DFT-LDA run on Ni₅Mn₃ (space group I4/mmm) finished: calculated energy band gap = 0.00 eV